When triclinic Zn3PbHg2S6 (No. 1) is calculated with DFT (PBEsol), the Hill-averaged shear modulus GH is 15.21 GPa, the Young's modulus E in the Hill approximation is 42.17 GPa, the polycrystalline Poisson's ratio ν (Hill average) is 0.386, the polycrystalline longitudinal sound velocity is 3.709 km/s and the transverse wave speed cT in a polycrystalline solid is 1.598 km/s.

We ran rVV10 on TiWAl10 (P312) (remark: doubtful) and found that its maximum local spin moment is 0.117 μ_B.

We ran DFT (r2SCAN) on orthorhombic La2Pt3Zn3 (No. 38) and found that its heat of formation is -0.75 eV/atom.

We ran DFT (LDA) on tetragonal ScRu2Sb2 (No. 139) (remark: doubtful: it includes the strain energy of another functional's geometry) and found that its heat of formation is -0.07 eV/atom.